First-principles data

Hf5NbFe4 in No. 123; PET-OMat-S (machine-learned potential); energy of formation -0.24 eV per atom
WMn2Al in No. 225; DFT-LDA (remark: doubtful: it includes the strain energy of another functional's geometry); energy of formation -0.23 eV per atom
ZrTa3Pt2Ge4 in No. 8; r²SCAN+SOC (remark: doubtful: it includes the strain energy of another functional's geometry); energy of formation -0.43 eV per atom
MgIn2Se2Te2 in C2; r²SCAN; energy of formation -0.77 eV per atom
PdNi3B2 in Fmm2; SCAN+rVV10 (remark: doubtful: it includes the strain energy of another functional's geometry); energy of formation -0.19 eV per atom
ordered ScTiNi4Al1.5Ga0.5 in No. 8; GGA-PBEsol; energy of formation -0.58 eV per atom
Ti2V2C3N in No. 166; HSE (remark: doubtful: it includes the strain energy of another functional's geometry); energy of formation -1.02 eV per atom
ordered GeTe0.5S0.5Se in No. 4; PBEsol+D3(BJ) (remark: doubtful: it includes the strain energy of another functional's geometry); energy of formation -0.15 eV per atom
HgAs2 in No. 164; HSE (remark: doubtful: it includes the strain energy of another functional's geometry); energy of formation 0.08 eV per atom
ordered ScZr0.25Ti0.75Co2 in No. 221; GGA-PBEsol; energy of formation -0.36 eV per atom
PbCdZn2Se4 in No. 82; r²SCAN; energy of formation -0.68 eV per atom
Fe3Al2Si3 in No. 2; HSE; energy of formation -0.07 eV per atom
Nb3Au2 in No. 139; r²SCAN+SOC (remark: doubtful: it includes the strain energy of another functional's geometry); energy of formation -0.22 eV per atom
ordered Ru2Si0.5Ge0.5 in No. 31; PET-OMat-S (machine-learned potential); energy of formation -0.22 eV per atom
Sr2CuGe2 in No. 12; vdW-DF3-opt2 (remark: doubtful: it includes the strain energy of another functional's geometry); energy of formation -0.53 eV per atom
TiIrSi in P-62m; GGA-PBEsol; energy of formation -1.00 eV per atom
ordered W0.2Mo0.8S0.8Se1.2 in No. 8, sheet, 1L nanosheet; r²SCAN+D3(BJ); energy of formation -0.77 eV per atom
Ir2Sn in No. 62; DFT-LDA (remark: doubtful: it includes the strain energy of another functional's geometry); energy of formation 0.01 eV per atom
BaCaCdSb2 in No. 36; DFT-LDA (remark: doubtful: it includes the strain energy of another functional's geometry); energy of formation -0.91 eV per atom
ordered PbS0.25Se0.5Te0.25 in No. 160; r²SCAN; energy of formation -0.63 eV per atom
ScTiIrNi in No. 216; DFT-LDA (remark: doubtful: it includes the strain energy of another functional's geometry); energy of formation -0.69 eV per atom
ordered Ta0.75Nb0.25Pd2 in No. 71; GGA-PBEsol (remark: doubtful: it relaxed to a cell whose proportions differ from the given one's by over 8%); energy of formation -0.45 eV per atom
Pd3PtGe2 in No. 15; mBEEF (remark: doubtful: it includes the strain energy of another functional's geometry); energy of formation -0.58 eV per atom
ordered Cs0.5Rb0.5Ag3S2 in No. 12; MACE-MPA-0 (machine-learned potential); energy of formation -0.44 eV per atom
Y2GeSb in No. 63; PET-OMAD-S (machine-learned potential); energy of formation -1.03 eV per atom
BaRhPdBi2 in No. 11; optB88-vdW (remark: doubtful: it includes the strain energy of another functional's geometry); energy of formation -0.47 eV per atom
CaLa2P in No. 166; r²SCAN+SOC; energy of formation -0.84 eV per atom
Ba3Ru2O7 in I4/mmm; MS1 (remark: doubtful: it includes the strain energy of another functional's geometry); energy of formation -2.07 eV per atom
Mo2Ga2C in No. 194; r²SCAN; energy of formation -0.17 eV per atom
TaV2Co5 in No. 139; MACE-MPA-0 (machine-learned potential); energy of formation -0.16 eV per atom
Ca3CuIn3Si2 in P-62m; GGA-PBEsol; energy of formation -0.43 eV per atom
Zr2PdSe6 in No. 12; PET-OMAD-S (machine-learned potential); energy of formation -0.94 eV per atom